Calculated properties

compound, space group, system, method, result
YSi, No. 63, "random vacancies on the Y sublattice, 12% of Y sites, equivalent to 6.2 per 100 total lattice sites", DFT (PBEsol), typical distance from Y to the nearest Y 3.49 Å; typical distance from Y to the nearest Si 2.90 Å; typical distance from Si to the nearest Si 2.43 Å
Al₂Y, No. 227, "chemical (antisite) disorder, S_LRO = 0.76, versus 1 for the ordered crystal and 0 for random site occupancy", DFT (PBEsol), typical distance from Y to the nearest Y 3.34 Å; typical distance from Y to the nearest Al 3.11 Å; typical distance from Al to the nearest Al 2.71 Å